## orthorhombic lithium tantalate (space group #63)
optB88-vdW results
min. optical phonon freq. at Γ (imag. as negative): 39.36 1/cm

## GeBiInTe4, sheet, -0.5% biaxial strain in its plane
PBE0 results
remark: doubtful: the k-points may have missed a band edge, or a crossing of bands
calculated band gap: 1.38 eV

## B19 MoIr (space group Pmma)
DFT-LDA results
N(E) within ~0.2 eV of E_F: 0.690 states/eV per atom
average electron speed at the Fermi level: 5.645 10⁵ m/s

## beta-quartz silica, +1% isotropic strain within the (0001) plane
non-SCC DFTB (tight binding) results
ΔE vs. the undeformed cell: 1.122 meV atom⁻¹
mean in-plane stress (negative in compression): 1.382 GPa